[HSE06 on r²SCAN+rVV10 geometries] polar o-phase of ZrO2 (Pca2₁), (101) orientation, -3% biaxial strain, uniform P reversal, SA pathway (O across the cation planes) via Pbcm (remark: not checked against measurements): energy barrier for polarization reversal = 127.8 meV per formula unit